{"compound": "Ga-doped m-Hf₀.₅Zr₀.₅O₂ (P21/c), 12.5 cat% Ga, with 3.12% compensating O vacancies", "system": "0% biaxial strain relative to the polar phase's (001) plane, lowest-energy orientation for this phase, one Hf₁₄Zr₁₄Ga₄O₆₂ SQS cell", "method": "HSE06 on r2SCAN+rVV10 geometries", "remark": "not checked against measurements", "highest filled level relative to the polar Pca21 film's (aligned at the anions) [eV]": -0.03, "lowest empty level relative to the polar Pca21 film's (aligned at the anions) [eV]": -0.14}
{"compound": "Ba-doped tetragonal (P42/nmc) HfO₂ with Ba on 6.25% of cation sites and compensating vacancies on 3.12% of O sites", "system": "-2% biaxial strain relative to the polar phase's (001) plane, lowest-energy orientation for this phase, one Hf₃₀Ba₂O₆₂ SQS cell", "method": "HSE06 on r2SCAN+rVV10 geometries", "remark": "not checked against measurements; the tetragonal cell is distorted, and is tetragonal only on average", "highest filled level relative to the polar Pca21 film's (aligned at the anions) [eV]": -0.13, "lowest empty level relative to the polar Pca21 film's (aligned at the anions) [eV]": 0.18}
{"compound": "non-polar orthorhombic (Pbcn) HfO2 with Gd on 6.25% of the cation sites and compensating vacancies on 1.56% of the O sites", "system": "clamped to the polar phase's (111) plane at +3% biaxial strain, in its own lowest orientation, one quasi-random Hf30Gd2O63 cell", "method": "HSE06 on r2SCAN+rVV10 geometries", "remark": "not checked against measurements; 4f levels left out", "highest filled level relative to the polar Pca21 film's (aligned at the anions) [eV]": -0.23, "lowest empty level relative to the polar Pca21 film's (aligned at the anions) [eV]": -0.21}
{"compound": "Mg-doped tetragonal (P42/nmc) ZrO₂ with Mg on 6.25% of cation sites and compensating vacancies on 3.12% of O sites", "system": "0% biaxial strain relative to the polar phase's (111) plane, lowest-energy orientation for this phase, one Zr₃₀Mg₂O₆₂ SQS cell", "method": "HSE06 on r2SCAN+rVV10 geometries", "remark": "not checked against measurements", "highest filled level relative to the polar Pca21 film's (aligned at the anions) [eV]": -0.20, "lowest empty level relative to the polar Pca21 film's (aligned at the anions) [eV]": 0.14}